DFT results

When BaCaPd (P2_1/m) is calculated with HSE06, the density of states within about 0.2 eV of the Fermi level is 0.421 states/eV per atom, the shear modulus (Hill average) is 9.46 GPa, the Young's modulus (Hill average) is 24.24 GPa, the Poisson's ratio (Hill average) is 0.281, the longitudinal speed of sound in a polycrystal is 2.753 km/s and the transverse speed of sound in a polycrystal is 1.520 km/s.
We ran r2SCAN+D3(BJ) on CaPdO3 (P6322) and found that its static dielectric constant is 10.1.